Simulation summary

[GGA-PBEsol] Ga4Sb3Bi in Cm: lattice constant a = 14.32 Å, lattice constant b = 8.691 Å, lattice constant c = 10.39 Å, density = 6.049 g/cm³, mean distance to the nearest neighbour = 2.655 Å, β of the conventional cell = 133.5 °
[PET-MAD-S 1.6 (machine-learned potential)] ordered In₀.₅Ga₀.₅P₀.₅As₀.₅ in P3m1, trigonal: energy of formation = -0.36 eV per atom
[GFN1-xTB (tight binding)] zinc-blende Si₀.₅Ge₀.₅, +1.5% (001) biaxial strain: volume = 23.5 Å³ per atom
[PW91] dolomite-type SrB₂SnO₆: theoretical band gap = 3.63 eV